Calculated properties

With r²SCAN+rVV10 on rescaled rev-vdW-DF2 geometries, we obtain for B_Ni in NiSi(010) (Ni/Si-terminated, site depth 5.0 Å) (axes b < a < c) (remark: the same calculation in rev-vdW-DF2 missed its lab check on pure metals) a substitution energy of B for Ni (B referenced to gas-phase BH3 minus 3/2 H2, Ni to ferromagnetic bulk Ni) of 2.00 eV.